Calculated properties

Within HSE06 on r²SCAN geometries, migration of the Ag interstitial in Ta4N3 (space group I4/mmm, No. 139) (defect rock salt, vacancies ordered) (remark: not checked against measurements; a hybrid on so coarse a k-mesh is unreliable in a metal) is found to have a barrier to migration parallel to the (001) plane of 4.28 eV.
Within HSE06 on r²SCAN geometries, migration of the Ti interstitial in IrO2 (space group P42/mnm, No. 136) (remark: not checked against measurements; a structure wasn't relaxed in its final electronic state; a hybrid on so coarse a k-mesh is unreliable in a metal) is found to have a migration barrier E_m (∥ [001]) of 0.03 eV.
Within RPBE on r²SCAN geometries, Re migration by the interstitial mechanism in Ti2AlN (space group P63/mmc) (remark: not checked against measurements) is found to have a barrier to migration parallel to the (001) plane of 0.69 eV and a solution energy at the highest saddle point, relative to bulk Re of 3.38 eV.
Vacancy-mediated Rh diffusion in Al (space group Fm-3m, No. 225) (substitutional on the Al site, paired with V_Al) was studied in RPBE on r²SCAN geometries (remark: not checked against measurements), where its migration barrier in all three dimensions equals 1.29 eV, its maximum saddle-point energy of the dopant-moving jumps, with the lowest dopant–vacancy pair as zero equals 1.29 eV and its solute–vacancy binding energy (positive = attractive) equals -0.03 eV.
Within r²SCAN, Ni migration by the interstitial mechanism in NbC (space group Fm-3m) (remark: not checked against measurements) is found to have a migration barrier in all three dimensions of 2.49 eV and a solution energy at the highest saddle point, relative to bulk Ni of 6.21 eV.
Within PBEsol on r²SCAN geometries, vacancy-mediated Mo diffusion in Ni3Si (space group Pm-3m, No. 221) (substitutional on the Ni site, paired with V_Ni) (remark: not checked against measurements; an upper bound; activation energies built on it missed their lab check) is found to have a migration barrier in all three dimensions of 1.07 eV and a maximum saddle-point energy of the dopant-moving jumps, with the lowest dopant–vacancy pair as zero of 0.64 eV.
Within GGA-PBEsol, diffusion of the pair of substitutional Sn and a vacancy on Si sites in bulk C11b WSi2 (remark: not checked against measurements) is found to have a migration activation energy of 0.94 eV.
Within r²SCAN, Ti migration by the vacancy mechanism in Nb4N3 (space group I4/mmm) (on Nb's site, paired with a vacancy of Nb) (remark: not checked against measurements; activation energies built on it missed their lab check) is found to have a barrier to migration parallel to the (001) plane of 3.55 eV, an upper bound on the 3D migration barrier of 4.22 eV and a maximum saddle-point energy of the dopant-moving jumps, with the lowest dopant–vacancy pair as zero of 3.55 eV.